Relaxed structures from a DFT study of interstitial N at the Lomer edge dislocation in Ge (Fd-3m)

They can include metastable forms and reference structures, such as a clean host or a free molecule. Learned potentials proposed many of the starting structures, and made any amorphous part.

The defect in the dipole's cell (Ge560N, charge +1), relaxed in r2SCAN:
561
Lattice="19.962 -20.1924 -2.0262 19.9653 20.1924 1.9898 0 0 16.0607" pbc="T T T"
Ge 27.955 -0.713 -0.096
Ge 19.993 -18.031 -0.017
Ge 18.1 -16.553 -0.016
Ge 22.115 -16.594 -0.02
Ge 20.469 -12.278 -0.017
Ge 24.487 -12.281 -0.022
Ge 16.566 -12.211 -0.013
Ge 12.631 -12.088 -0.01
Ge 26.561 -10.864 -0.024
Ge 14.641 -10.767 -0.012
Ge 18.542 -10.797 -0.014
Ge 22.484 -10.832 -0.02
Ge 10.632 -10.746 -0.009
Ge 8.644 -6.757 -0.006
Ge 12.639 -6.762 -0.01
Ge 16.512 -6.608 -0.012
Ge 20.388 -6.501 -0.019
Ge 24.425 -6.473 -0.025
Ge 28.563 -6.338 -0.029
Ge 32.667 -6.331 -0.03
Ge 10.643 -5.463 -0.008
Ge 14.506 -5.258 -0.011
Ge 6.78 -5.249 -0.006
Ge 18.354 -5.06 -0.015
Ge 22.336 -5.053 -0.021
Ge 26.408 -4.989 -0.031
Ge 34.81 -4.959 -0.031
Ge 30.616 -4.813 -0.035
Ge 9.403 -1.3 -0.008
Ge 11.898 -1.301 -0.007
Ge 5.628 -0.813 -0.001
Ge 15.678 -0.813 -0.011
Ge 1.586 -0.738 0.001
Ge 19.732 -0.737 -0.004
Ge 23.752 -0.748 -0.023
Ge 37.463 -0.687 -0.032
Ge 33.344 -0.555 -0.027
Ge 19.655 -19.441 1.99
Ge 22.311 -15.162 1.987
Ge 18.322 -15.137 1.99
Ge 20.368 -13.706 1.988
Ge 24.408 -13.747 1.984
Ge 16.488 -13.584 1.992
Ge 10.636 -9.412 2.001
Ge 14.647 -9.426 1.995
Ge 18.546 -9.402 1.993
Ge 22.489 -9.38 1.987
Ge 26.565 -9.361 1.984
Ge 30.609 -9.353 1.981
Ge 8.626 -8.084 2.002
Ge 12.651 -8.092 1.997
Ge 16.576 -7.982 1.995
Ge 20.48 -7.928 1.99
Ge 24.497 -7.937 1.985
Ge 28.582 -7.851 1.982
Ge 10.646 -4.164 2
Ge 6.87 -3.889 2.001
Ge 14.425 -3.896 1.997
Ge 18.18 -3.641 1.991
Ge 22.163 -3.621 1.988
Ge 26.294 -3.54 1.984
Ge 34.94 -3.498 1.978
Ge 30.632 -3.293 1.982
Ge 8.876 -2.587 2
Ge 12.421 -2.592 1.999
Ge 5.187 -2.21 2.005
Ge 16.109 -2.217 1.994
Ge 20.068 -2.165 1.991
Ge 24.1 -2.158 1.988
Ge 28.29 -2.05 1.985
Ge 37.131 -2.108 1.974
Ge 32.961 -1.983 1.978
Ge 25.805 1.623 1.987
Ge 8.269 1.974 2.002
Ge 13.051 1.974 1.995
Ge 4.079 2.115 2.006
Ge 17.272 2.123 1.991
Ge 21.408 2.184 1.989
Ge 35.964 2.226 1.976
Ge 28.517 2.498 1.982
Ge 32.223 2.636 1.98
Ge 10.654 3.238 1.999
N 24.941 3.25 1.984
Ge 6.288 3.494 2.002
Ge 15.035 3.496 1.995
Ge 19.216 3.609 1.992
Ge 23.172 3.863 1.989
Ge 34.27 3.913 1.978
Ge 30.355 4.14 1.982
Ge 26.551 4.222 1.982
Ge 8.616 7.815 2
Ge 12.673 7.817 1.998
Ge 16.756 7.922 1.995
Ge 20.753 7.952 1.99
Ge 24.655 8.017 1.985
Ge 28.576 8.137 1.983
Ge 10.644 9.319 1.999
Ge 14.683 9.338 1.996
Ge 18.743 9.391 1.993
Ge 22.68 9.431 1.987
Ge 26.577 9.461 1.985
Ge 24.731 13.604 1.985
Ge 16.824 13.745 1.995
Ge 20.853 13.718 1.991
Ge 18.909 15.17 1.992
Ge 22.892 15.15 1.988
Ge 20.026 -18.035 3.997
Ge 18.146 -16.552 3.998
Ge 22.134 -16.593 3.994
Ge 20.469 -12.279 3.996
Ge 24.487 -12.282 3.992
Ge 16.564 -12.214 4
Ge 12.624 -12.101 3.994
Ge 26.561 -10.865 3.991
Ge 14.634 -10.776 3.996
Ge 18.541 -10.798 3.999
Ge 22.484 -10.833 3.993
Ge 10.638 -10.739 4.014
Ge 8.644 -6.757 4.01
Ge 12.639 -6.763 4.005
Ge 16.513 -6.608 4.002
Ge 20.389 -6.502 3.997
Ge 24.425 -6.473 3.996
Ge 28.563 -6.339 3.994
Ge 32.667 -6.331 3.99
Ge 10.643 -5.463 4.007
Ge 14.506 -5.259 4.003
Ge 6.781 -5.249 4.009
Ge 18.355 -5.061 3.999
Ge 22.336 -5.053 3.998
Ge 26.408 -4.99 4
Ge 34.81 -4.959 3.987
Ge 30.616 -4.813 3.997
Ge 9.404 -1.299 4.006
Ge 11.899 -1.3 4.004
Ge 5.628 -0.812 4.011
Ge 15.678 -0.813 3.997
Ge 1.585 -0.736 4.013
Ge 19.732 -0.739 3.988
Ge 23.752 -0.748 3.999
Ge 37.462 -0.686 3.979
Ge 33.343 -0.555 3.983
Ge 7.861 0.56 4.009
Ge 13.444 0.559 4.002
Ge 3.746 0.698 4.013
Ge 17.566 0.697 3.998
Ge 21.635 0.749 3.997
Ge 35.574 0.821 3.984
Ge 29.312 1.284 4.002
Ge 31.803 1.317 3.982
Ge 10.647 4.77 4.006
Ge 6.424 4.954 4.009
Ge 14.867 4.955 4.002
Ge 18.936 5.042 3.997
Ge 22.86 5.148 4.04
Ge 34.437 5.267 3.984
Ge 30.543 5.462 3.984
Ge 8.588 6.298 4.007
Ge 12.7 6.298 4.003
Ge 16.835 6.452 3.999
Ge 20.829 6.553 4.019
Ge 24.694 6.693 4.032
Ge 28.601 6.835 4.011
Ge 32.56 6.753 3.971
Ge 14.687 10.84 4.005
Ge 18.749 10.838 4.004
Ge 22.686 10.821 3.997
Ge 26.584 10.794 3.996
Ge 24.659 12.237 3.995
Ge 12.671 12.348 4.006
Ge 16.745 12.28 4.003
Ge 20.754 12.293 3.998
Ge 19.09 16.602 4
Ge 23.077 16.566 3.997
Ge 21.194 18.046 3.997
Ge 27.956 -0.713 4.066
Ge 26.716 5.371 4.099
Ge 25.775 0.58 4.179
Ge 19.669 -19.44 6.006
Ge 22.318 -15.161 6.003
Ge 18.335 -15.135 6.006
Ge 20.376 -13.704 6.004
Ge 24.412 -13.747 6
Ge 16.498 -13.584 6.008
Ge 10.641 -9.408 6.022
Ge 14.645 -9.431 6.006
Ge 18.545 -9.405 6.008
Ge 22.487 -9.383 6.002
Ge 26.564 -9.364 6
Ge 30.61 -9.356 5.997
Ge 8.63 -8.081 6.021
Ge 12.654 -8.09 6.015
Ge 16.574 -7.986 6.007
Ge 20.479 -7.93 6.006
Ge 24.494 -7.941 6.002
Ge 28.582 -7.854 6.001
Ge 10.648 -4.161 6.012
Ge 6.87 -3.886 6.014
Ge 14.425 -3.894 6.009
Ge 18.18 -3.637 6.003
Ge 22.156 -3.62 6.006
Ge 26.287 -3.534 6.014
Ge 34.941 -3.492 5.991
Ge 30.644 -3.301 6.023
Ge 8.876 -2.586 6.013
Ge 12.421 -2.589 6.012
Ge 5.188 -2.207 6.019
Ge 16.108 -2.212 6.006
Ge 20.064 -2.153 6.003
Ge 24.085 -2.148 6.024
Ge 37.132 -2.104 5.988
Ge 32.967 -1.974 5.997
Ge 8.27 1.973 6.017
Ge 13.024 1.971 6.009
Ge 4.092 2.114 6.021
Ge 17.2 2.112 6.005
Ge 21.219 2.152 6.004
Ge 25.162 2.202 5.999
Ge 36.036 2.219 5.989
Ge 28.818 2.587 6.009
Ge 32.354 2.601 5.989
Ge 10.645 3.235 6.013
Ge 6.293 3.493 6.017
Ge 14.997 3.493 6.009
Ge 19.112 3.603 6.003
Ge 23.083 3.648 5.99
Ge 26.823 3.898 6.019
Ge 34.359 3.904 5.99
Ge 30.58 4.173 6
Ge 8.616 7.814 6.015
Ge 12.673 7.816 6.012
Ge 16.758 7.919 6.01
Ge 20.749 7.96 6.026
Ge 24.651 8.046 6.036
Ge 28.585 8.148 6.023
Ge 10.644 9.319 6.014
Ge 14.684 9.335 6.011
Ge 18.738 9.394 6.018
Ge 22.672 9.444 6.016
Ge 26.583 9.47 6.014
Ge 24.732 13.605 6.002
Ge 16.824 13.744 6.012
Ge 20.854 13.718 6.007
Ge 18.91 15.17 6.007
Ge 22.892 15.151 6.004
Ge 28.311 -2.073 6.073
Ge 20.032 -18.034 8.014
Ge 22.138 -16.592 8.011
Ge 18.154 -16.55 8.014
Ge 20.471 -12.279 8.013
Ge 24.488 -12.283 8.008
Ge 16.568 -12.214 8.017
Ge 12.641 -12.086 8.021
Ge 26.562 -10.867 8.006
Ge 10.634 -10.754 8.022
Ge 14.646 -10.764 8.019
Ge 18.543 -10.799 8.016
Ge 22.485 -10.834 8.009
Ge 12.644 -6.756 8.019
Ge 8.649 -6.747 8.023
Ge 16.51 -6.612 8.016
Ge 20.386 -6.502 8.012
Ge 24.42 -6.478 8.011
Ge 28.56 -6.339 8.01
Ge 32.67 -6.337 8.011
Ge 10.648 -5.457 8.021
Ge 14.509 -5.253 8.018
Ge 6.782 -5.243 8.023
Ge 18.352 -5.061 8.012
Ge 22.333 -5.053 8.016
Ge 26.4 -4.994 8.017
Ge 34.807 -4.955 8
Ge 30.622 -4.823 8.021
Ge 9.401 -1.301 8.022
Ge 11.893 -1.304 8.021
Ge 5.631 -0.813 8.028
Ge 15.659 -0.818 8.015
Ge 1.593 -0.738 8.029
Ge 19.692 -0.75 8.014
Ge 23.729 -0.708 8.014
Ge 37.479 -0.688 7.996
Ge 27.841 -0.581 8.015
Ge 33.375 -0.555 8.003
Ge 7.862 0.56 8.025
Ge 13.43 0.559 8.017
Ge 3.751 0.699 8.029
Ge 17.537 0.696 8.014
Ge 21.577 0.744 8.013
Ge 25.605 0.806 8.014
Ge 35.601 0.825 7.999
Ge 29.356 1.299 8.012
Ge 31.845 1.314 8.003
Ge 10.645 4.768 8.021
Ge 6.426 4.953 8.025
Ge 14.862 4.953 8.017
Ge 18.927 5.035 8.013
Ge 22.904 5.062 8.007
Ge 26.731 5.28 8.014
Ge 34.451 5.266 7.999
Ge 30.59 5.478 8.007
Ge 8.589 6.296 8.022
Ge 12.699 6.298 8.02
Ge 16.833 6.451 8.016
Ge 20.86 6.501 8.011
Ge 24.724 6.629 8.01
Ge 28.599 6.784 8.008
Ge 32.588 6.774 8.002
Ge 14.688 10.837 8.021
Ge 18.747 10.84 8.024
Ge 22.684 10.829 8.022
Ge 26.588 10.801 8.02
Ge 24.66 12.241 8.014
Ge 12.672 12.345 8.024
Ge 16.743 12.28 8.022
Ge 20.752 12.298 8.018
Ge 19.09 16.606 8.012
Ge 23.077 16.57 8.01
Ge 21.194 18.05 8.01
Ge 19.668 -19.44 10.022
Ge 22.317 -15.161 10.02
Ge 18.334 -15.135 10.023
Ge 20.375 -13.705 10.021
Ge 24.411 -13.748 10.016
Ge 16.498 -13.584 10.027
Ge 10.641 -9.406 10.022
Ge 14.645 -9.429 10.032
Ge 18.544 -9.405 10.024
Ge 22.485 -9.385 10.018
Ge 26.563 -9.367 10.014
Ge 30.611 -9.359 10.011
Ge 8.63 -8.08 10.026
Ge 12.655 -8.088 10.024
Ge 16.574 -7.982 10.029
Ge 20.477 -7.931 10.021
Ge 24.492 -7.946 10.017
Ge 28.581 -7.858 10.013
Ge 10.646 -4.162 10.031
Ge 6.869 -3.887 10.031
Ge 14.421 -3.896 10.028
Ge 18.171 -3.643 10.021
Ge 22.154 -3.613 10.018
Ge 26.271 -3.52 10.014
Ge 34.943 -3.494 10.008
Ge 30.616 -3.265 10.012
Ge 8.874 -2.587 10.03
Ge 12.419 -2.59 10.03
Ge 5.188 -2.207 10.036
Ge 16.102 -2.214 10.024
Ge 20.052 -2.161 10.021
Ge 24.075 -2.131 10.019
Ge 37.136 -2.104 10.005
Ge 28.243 -1.999 10.015
Ge 32.969 -1.975 10.008
Ge 8.27 1.973 10.033
Ge 13.02 1.971 10.026
Ge 4.095 2.114 10.037
Ge 17.191 2.112 10.022
Ge 21.21 2.155 10.019
Ge 25.152 2.215 10.018
Ge 36.046 2.222 10.006
Ge 28.821 2.597 10.012
Ge 32.369 2.604 10.011
Ge 10.643 3.235 10.029
Ge 6.295 3.494 10.032
Ge 14.991 3.494 10.026
Ge 19.105 3.602 10.022
Ge 23.081 3.646 10.02
Ge 26.822 3.907 10.014
Ge 34.37 3.909 10.009
Ge 30.591 4.172 10.012
Ge 8.617 7.812 10.031
Ge 12.675 7.814 10.028
Ge 16.759 7.916 10.024
Ge 20.768 7.928 10.02
Ge 24.658 8.001 10.016
Ge 28.584 8.117 10.014
Ge 10.645 9.316 10.03
Ge 14.687 9.331 10.026
Ge 18.752 9.377 10.024
Ge 22.686 9.42 10.017
Ge 26.584 9.445 10.015
Ge 24.731 13.615 10.015
Ge 20.85 13.728 10.02
Ge 16.82 13.751 10.024
Ge 18.906 15.177 10.021
Ge 22.89 15.158 10.018
Ge 20.026 -18.034 12.03
Ge 18.146 -16.552 12.03
Ge 22.134 -16.593 12.027
Ge 20.467 -12.28 12.03
Ge 24.486 -12.284 12.024
Ge 16.563 -12.214 12.034
Ge 12.623 -12.1 12.046
Ge 26.56 -10.868 12.023
Ge 14.633 -10.776 12.041
Ge 18.54 -10.798 12.033
Ge 22.482 -10.835 12.027
Ge 10.638 -10.738 12.029
Ge 8.644 -6.756 12.038
Ge 12.639 -6.762 12.035
Ge 16.513 -6.606 12.036
Ge 20.386 -6.502 12.027
Ge 24.421 -6.477 12.02
Ge 28.561 -6.339 12.015
Ge 32.671 -6.337 12.009
Ge 10.643 -5.463 12.037
Ge 14.505 -5.257 12.036
Ge 6.781 -5.248 12.038
Ge 18.354 -5.056 12.033
Ge 22.333 -5.053 12.022
Ge 26.4 -4.994 12.013
Ge 34.81 -4.958 12.014
Ge 30.622 -4.822 12.001
Ge 9.4 -1.301 12.038
Ge 11.893 -1.303 12.038
Ge 5.631 -0.813 12.044
Ge 15.659 -0.818 12.033
Ge 19.692 -0.751 12.03
Ge 1.593 -0.738 12.046
Ge 23.729 -0.708 12.023
Ge 37.478 -0.688 12.012
Ge 27.841 -0.581 12.016
Ge 33.375 -0.555 12.013
Ge 7.861 0.56 12.041
Ge 13.43 0.559 12.034
Ge 3.751 0.699 12.045
Ge 17.537 0.696 12.031
Ge 21.576 0.744 12.025
Ge 25.605 0.806 12.021
Ge 35.601 0.825 12.013
Ge 29.356 1.299 12.012
Ge 31.845 1.315 12.019
Ge 10.645 4.768 12.037
Ge 6.426 4.952 12.041
Ge 14.862 4.953 12.034
Ge 18.926 5.035 12.031
Ge 22.904 5.062 12.031
Ge 26.731 5.28 12.014
Ge 34.451 5.266 12.02
Ge 30.59 5.478 12.018
Ge 8.588 6.296 12.039
Ge 12.699 6.297 12.036
Ge 16.832 6.451 12.033
Ge 20.86 6.501 12.03
Ge 24.724 6.63 12.021
Ge 28.599 6.784 12.02
Ge 32.587 6.774 12.019
Ge 14.692 10.831 12.034
Ge 18.747 10.842 12.022
Ge 22.684 10.83 12.013
Ge 26.587 10.802 12.01
Ge 24.66 12.242 12.017
Ge 12.679 12.335 12.036
Ge 16.743 12.281 12.028
Ge 20.752 12.299 12.021
Ge 19.092 16.605 12.031
Ge 23.077 16.569 12.028
Ge 21.196 18.049 12.027
Ge 19.656 -19.442 14.037
Ge 22.311 -15.162 14.035
Ge 18.321 -15.137 14.04
Ge 20.367 -13.707 14.037
Ge 24.407 -13.748 14.032
Ge 16.488 -13.583 14.043
Ge 10.635 -9.411 14.043
Ge 14.646 -9.425 14.042
Ge 18.545 -9.403 14.039
Ge 22.487 -9.382 14.032
Ge 26.564 -9.363 14.028
Ge 30.609 -9.355 14.025
Ge 8.626 -8.084 14.046
Ge 12.65 -8.092 14.043
Ge 16.575 -7.981 14.041
Ge 20.479 -7.929 14.035
Ge 24.494 -7.94 14.029
Ge 28.582 -7.853 14.024
Ge 10.646 -4.163 14.045
Ge 6.87 -3.89 14.047
Ge 14.424 -3.895 14.044
Ge 18.181 -3.635 14.042
Ge 22.156 -3.621 14.03
Ge 26.288 -3.534 14.015
Ge 34.942 -3.494 14.024
Ge 30.644 -3.301 14.001
Ge 8.875 -2.588 14.046
Ge 12.42 -2.591 14.045
Ge 16.107 -2.213 14.041
Ge 20.065 -2.151 14.042
Ge 24.085 -2.149 14.013
Ge 28.311 -2.073 13.958
Ge 37.133 -2.105 14.019
Ge 32.968 -1.975 14.018
Ge 8.269 1.973 14.049
Ge 13.024 1.971 14.043
Ge 17.2 2.112 14.04
Ge 21.218 2.152 14.035
Ge 25.162 2.202 14.036
Ge 36.036 2.22 14.023
Ge 28.817 2.587 14.015
Ge 32.353 2.601 14.033
Ge 10.645 3.235 14.046
Ge 6.293 3.493 14.048
Ge 14.996 3.493 14.043
Ge 19.112 3.604 14.042
Ge 23.082 3.648 14.049
Ge 26.823 3.898 14.008
Ge 34.358 3.904 14.029
Ge 30.579 4.172 14.024
Ge 8.616 7.812 14.047
Ge 12.674 7.814 14.044
Ge 16.759 7.917 14.041
Ge 20.748 7.962 14.014
Ge 24.65 8.047 13.996
Ge 28.585 8.149 14.004
Ge 10.644 9.316 14.046
Ge 14.686 9.332 14.044
Ge 18.738 9.395 14.028
Ge 22.672 9.445 14.018
Ge 26.583 9.471 14.016
Ge 24.732 13.606 14.029
Ge 16.824 13.745 14.039
Ge 20.854 13.719 14.035
Ge 18.91 15.171 14.037
Ge 22.892 15.152 14.033
Ge 5.188 -2.209 14.051
Ge 4.091 2.114 14.053
Ge 25.775 0.58 15.857
Ge 26.716 5.372 15.928
Ge 13.443 0.558 16.048
Ge 17.566 0.697 16.046
Ge 21.636 0.75 16.041
Ge 35.576 0.82 16.026
Ge 29.313 1.283 16.022
Ge 31.803 1.316 16.039
Ge 14.867 4.955 16.05
Ge 18.936 5.042 16.047
Ge 22.858 5.149 15.998
Ge 34.437 5.267 16.034
Ge 30.541 5.461 16.04
Ge 20.828 6.554 16.021
Ge 24.693 6.693 15.998
Ge 28.601 6.836 16.016
Ge 32.558 6.753 16.049
Ge 14.687 10.839 16.048
Ge 18.748 10.838 16.043
Ge 22.686 10.821 16.037
Ge 26.584 10.794 16.034
Ge 24.659 12.238 16.037
Ge 12.672 12.347 16.048
Ge 16.745 12.279 16.046
Ge 20.754 12.293 16.042
Ge 19.091 16.603 16.046
Ge 23.077 16.566 16.043
Ge 21.195 18.047 16.043
Ge 7.861 0.559 16.056
Ge 3.746 0.697 16.06
Ge 10.646 4.77 16.052
Ge 6.424 4.953 16.056
Ge 8.587 6.297 16.055
Ge 12.7 6.298 16.053
Ge 16.835 6.452 16.052
